First-principles data

Calculations on gaseous Ca(mmp)2 (mmp: 1-methoxy-2-methyl-2-propoxo) with PBE0-D3(BJ) yield a shortest Ca-O distance (centre to ligand) of 2.129 Å, a longest Ca-O distance (centre to ligand) of 2.386 Å, an intrinsic atomic orbital charge on the central Ca of 1.82 e and a Bader charge on the central Ca of 1.63 e.